The band of the bend of NH bonded to two Si (mixed with the antisymmetric Si-N stretch of NH bonded to two Si; the higher in wavenumber of 2 such; 9 modes per cell) on β-Si₃N₄(0001) with OH and NH coverages of 6.0 and 6.0 nm⁻² (computational cell 1.5 nm² in area) was studied in r2SCAN+rVV10 (remark: not checked against measurements), where its infrared intensity (per cell, field normal to the surface) equals 230 km/mol.

An Au interstitial (Auᵢ) in monoclinic gallium sesquioxide (using elemental reference phases for the atomic chemical potentials) was studied in HSE06 hybrid DFT (remark: a lower state may be missing; not checked against measurements), where its formation energy with Fermi level in mid gap equals 4.35 eV, its most stable charge with Fermi level in mid gap equals 1 e, its formation energy with Fermi level at valence band top (charge +3) equals -0.24 eV and its formation energy with Fermi level at valence band top (charge +1) equals 2.24 eV.

The etch step (*Si)2(*SiCl)GeCl + H(g) → (*Si)2GeHCl + *SiCl• (H• breaking the Ge-Si dimer bond, from the Ge side) on Si₀.₅Ge₀.₅(100)-(2×1) surface, each dimer atom capped by one Cl (starting geometry around one Ge atom: Ge-Cl bond of 2.16 Å, Ge-Si bonds of 2.40, 2.41 and 2.46 Å, in a cell of 1.22 nm²) was studied in RPBE//r2SCAN+rVV10 (remark: not checked against measurements; one random arrangement of the alloy; other bonds change too), where its reaction energy (from the separated reactants to the product) equals -1.05 eV.

Within harmonic transition-state theory on RPBE//rev-vdW-DF2, the reaction chd* → cyclo[CH2CHCHCHCHCH]* + H* on Si-terminated TiSi(210) (axes b < c < a) (chd: 1,3-cyclohexadiene) is found to have a log10 of the backward rate constant in s⁻¹ (300 °C, per site at unit coverages) of 10.8 and a log10 of the reaction probability per collision from the gas (300 °C) of -12.6.

Hf at the Zn position (Hf_Zn) in wurtzite zinc monoxide (+2 charge state, 1 × 10²⁰ defects per cm³, excluding scattering by free carriers, isotropic average) was studied in HSE06 (partly with r2SCAN force constants) + T-matrix and Boltzmann transport (remark: the same calculation in r2SCAN missed its lab check on dopants that give free carriers; the defect's scattering is probably a little low; the change in the bonds probably reaches beyond the atoms calculated), where its lattice thermal conductivity at 300 K (free paths limited by boundaries to 20 nm) equals 8.53 W/(m K), its lattice thermal conductivity at 300 K (free paths limited by boundaries to 100 nm) equals 14.2 W/(m K) and its lattice thermal conductivity at 300 K (free paths limited by boundaries to 1000 nm) equals 20.4 W/(m K).

Within RPBE//r2SCAN+rVV10, the reaction H(g) + Cl* → HCl(g) (abstraction by a radical) at a surface C atom on otherwise hydrogen-covered 4H-SiC(000-1) (neighbouring C capped by H, 0.98 nm² simulation cell) (remark: r2SCAN+rVV10 missed its lab check on barriers) is found to have an activation barrier (from the adsorbed state) of 0.08 eV, a transition-state energy (relative to the separated reactants) of 0.12 eV, a reverse barrier (from the adsorbed products) of 1.32 eV and an overall barrier (largest rise from any state to a later one, desorption included) of 0.12 eV.

the reaction CH3CH(CH3)NCHCNC(CH2)CH3* → CH3CH(CH2)NCHCNC(CH2)CH3* + H* on Ni-terminated δ-Ni2Si(100) (axes b < a < c) was studied in harmonic transition-state theory on r2SCAN+rVV10//rev-vdW-DF2 (remark: the same calculation in rev-vdW-DF2 missed its lab check on barriers), where its log10 of the forward rate constant in s⁻¹ (200 °C) equals 4.7, its log10 of the forward rate constant in s⁻¹ (300 °C) equals 5.9, its log10 of the forward rate constant in s⁻¹ (400 °C) equals 6.7 and its log10 of the backward rate constant in s⁻¹ (300 °C, per site at unit coverages) equals 9.0.

Within r2SCAN+rVV10, a (100)-oriented TiO₂/SnO₂ superlattice in the rutile structure (1 and 1 cation planes in turn, stress-free, space group Cmm2, the ideal rutile cell's axes) (remark: not checked against measurements; the cell is polar, so this may be a frozen ferroelectric's response; undoped rutile TiO2 comes out much too soft) is found to have an ionic polarization from formal charges of 11.0 μC/cm².

Within r2SCAN+rVV10, cation-deficient wurtzite Zn₀.₆₇Mg₀.₃₃O with 2.08% of cation sites vacant to compensate Al on 4.17% of cation sites (fully relaxed, single Zn₂₉Mg₁₆Al₂O₄₈ SQS) is found to have a mean Born effective charge of Zn (perpendicular to c) of 2.00 e, a mean Born effective charge of Zn (along c) of 2.05 e, a mean Born effective charge of Mg (perpendicular to c) of 1.89 e, a mean Born effective charge of Mg (along c) of 1.96 e, a mean Born effective charge of Al (perpendicular to c) of 2.63 e and a mean Born effective charge of Al (along c) of 2.64 e.

HfCl4 adsorbed on a full inhibitor layer of trimethoxy(propyl)silane (bound by Si(nPr)(OMe)3 + H* → SiC5H13O2* + CH4O; 2.8 per nm²), less one molecule per cell, on a-SiO₂ with a surface OH coverage of 4.1 per nm² (1.45 nm² of surface per supercell) was studied in transition-state theory on rev-vdW-DF2//r2SCAN+rVV10 (remark: not checked against measurements; one patch of a glass that a learned potential made; the slab has a lower form; with estimated vibrations), where its Arrhenius activation energy of molecular desorption (250 °C) equals 1.06 eV, its log10 of the rate constant of molecular desorption in s⁻¹ (150 °C) equals 5.0, its log10 of the rate constant of molecular desorption in s⁻¹ (250 °C) equals 7.5 and its log10 of the rate constant of molecular desorption in s⁻¹ (350 °C) equals 9.1.

the reaction SbOCl(g) → SbCl(g) + O(g) was studied in PBE0-D3(BJ)//ωB97X-D3(BJ) (remark: not checked against measurements), where its bond dissociation energy at 0 K equals 4.27 eV.

Within B3LYP-D4/C-PCM with no outer waters, the monocation [Cu(NH₃)₂(OH)(H₂O)₂]⁺ in water solution (square pyramidal, doublet) is found to have a shortest bond length from Cu to ammonia of 2.028 Å, a longest bond length from Cu to ammonia of 2.045 Å, a bond length from Cu to hydroxide of 1.908 Å, a shortest bond length from Cu to water of 2.123 Å and a longest bond length from Cu to water of 2.403 Å.

Within r2SCAN ΔSCF on r2SCAN+rVV10 geometries, an O atom (bonded to C, and to Al of the surface) of intact adsorbed acetic acid on AlN(10-10) (clean surface) (coverage 1.08 × 10¹⁴ cm⁻²) (remark: its lab check passed, but had no case like this; at best metastable, as a reacted form is lower) is found to have a core-level O 1s binding energy (from the vacuum level of the adsorbate-free surface, calibrated to one measured line) of 535.26 eV.

the reactant complex of the gas-phase ligand exchange Ru(dmpd)2 + AlH3 → RuH(dmpd) + AlH2(dmpd) (singlet; dmpd: 2,4-dimethylpentadienyl) was studied in PBE0-D3(BJ)//ωB97X-D3(BJ) (remark: not checked against measurements), where its enthalpy at 298 K relative to the separated reactants equals -57.5 kJ/mol.

Within r2SCAN meta-GGA, wurtzite GaN co-doped with Mg (16.7% of cation sites) and Ta (8.33% of cation sites) (0 GPa, Ga₃₆Mg₈Ta₄N₄₈ quasirandom supercell, single configuration, one polar domain) (remark: not checked against measurements) is found to have a piezoelectric constant e33 of 0.99 C/m², a piezoelectric constant e31 of -0.37 C/m², a piezoelectric constant e15 of -0.24 C/m² and a piezoelectric constant e31,f of a clamped film of -0.69 C/m².

Within PBE0-D3(BJ), gaseous [Nb(OMe)5]2 is found to have a dipole moment of 0.87 D, a HOMO energy of -7.29 eV, a theoretical HOMO-LUMO gap of 6.28 eV, a zero-point energy of 1107.8 kJ/mol, a standard entropy at 298 K of 904 J/(mol K) and a harmonic wavenumber of the strongest infrared band of 1161 cm-1.

Cu substituting for Ru at the metastable form of the coincidence interface of RuAl(110) with O-terminated α-quartz SiO2(0001) (substituting on the most compressed Ru site, one solute atom per 1.26 nm², matched at 10:6 surface cells, rotated by 0°, SiO2 strained by 1.1% and -1%) was studied in r2SCAN meta-GGA (remark: not checked against measurements; an idealized interface, with no sites tried inside the SiO2; the partner has distorted; the clean interface may be only metastable; the host has moments that may be an artifact; the interface was relaxed in a higher electronic state), where its segregation energy from a substitutional site in bulk RuAl (negative if bound) equals 0.61 eV.

Within r2SCAN on PBEsol geometries, randomly placed interstitial O atoms in Cu in Fm-3m (2.9 per 100 lattice sites) is found to have a density of states at the Fermi level of 0.28 states/(eV atom).

An O atom (bonded to 3 In and 1 Zn; to 3 In without the defect; 3.01 Å from the defect) at an O vacancy holding one H (charge -1; as H on metal; the missing O was bonded to 1 In and 2 Ga; nearest metals Ga at 1.9 Å, In at 2.0 Å, Ga at 2.7 Å, Zn at 3.1 Å and Zn at 3.3 Å) in amorphous indium gallium zinc oxide with an atomic ratio of In:Ga:Zn = 2:1:1 was studied in LAK on r2SCAN geometries (remark: such values missed their lab check; a learned potential made the glass; it may ionize in a larger cell; metals trap two of the electrons, and in HSE06 such forms are almost never as stable as charge +1), where its quadrupole coupling C_Q of ¹⁷O equals 2.29 MHz.

CF2 adsorbed on amorphous HfO2 with 6.7 OH per nm² (coverage 0.84 per nm², intact) was studied in rev-vdW-DF2//r2SCAN+rVV10 (remark: not checked against measurements; partly dissociated, with a bond stretched by over 18%; one small patch, and a learned potential made the glass; at best metastable, as a reacted form is lower in r2SCAN+rVV10; a bond of the surface opens), where its adsorption energy (negative if bound) equals -1.44 eV.

Ce-doped m-HfO₂ (P21/c), 6.25 cat% Ce (+2% biaxial strain relative to the polar phase's (001) plane, lowest-energy orientation for this phase, one Hf₃₀Ce₂O₆₄ SQS cell) was studied in r2SCAN+rVV10 (remark: not checked against measurements), where its theoretical band gap (counting any defect levels) equals 2.44 eV.

ClF₃/C54-TiSi₂(001), clean surface (coverage 0.64 per nm², reacted: split into Cl (on Ti) and 3 × F (on Ti), 3 Cl-F bonds opened) was studied in r2SCAN+rVV10 (remark: not checked against measurements; the thin slab distorts; the surface is metastable, as it has a lower form), where its reactive adsorption energy from the gas (negative if exothermic) equals -15.04 eV.

Within PBE0-D3(BJ) on r2SCAN+rVV10 geometries, one NO molecule in hydrogenated amorphous carbon (a-C:H) with 36% H (modelled as C96H54) (remark: not checked against measurements; the glass is a bond-switching model; the search can miss sites where the gas takes an electron or reacts) is found to have a solution energy at the lowest site (from the free gas, negative if bound, median over 5 cells) of -0.26 eV.

Within harmonic transition-state theory on r2SCAN+rVV10//rev-vdW-DF2, loss of one H atom from adsorbed CH₃C(CH₃)NH to the surface, forming CH₃C(CH₃)N* and H*, on Si-terminated TaSi₂(10-12) (remark: the same calculation in rev-vdW-DF2 missed its lab check on barriers; the surface itself rearranges) is found to have a log10 of the forward rate constant in s⁻¹ (200 °C) of 4.5, a log10 of the forward rate constant in s⁻¹ (300 °C) of 6.1, a log10 of the forward rate constant in s⁻¹ (400 °C) of 7.2, a log10 of the backward rate constant in s⁻¹ (300 °C, per site at unit coverages) of -0.1 and a log10 of the reaction probability per collision from the gas (300 °C) of 0.0.